{"formula": "(0001)-oriented β-Si3N4 with surface concentrations of 6.0 × 10¹⁴ NH2/cm² and 6.0 × 10¹⁴ NH/cm²", "case": "Si atom (in I3Si; bonded to 3 I, and to N of the surface) of the adsorbed product of the step N-H* + SiI4 → N-SiI3* + HI, areal coverage of 0.67 per square nanometer", "xc": "r2SCAN+rVV10", "remark": "the product may have lower forms", "smallest bonded Si–I distance [Å]": 2.46, "d_max(Si–I) [Å]": 2.48, "distance from adsorbate Si to the bonded surface N atom [Å]": 1.67, "z coordinate relative to the highest non-hydrogen atom of the slab without adsorbate [Å]": 1.7}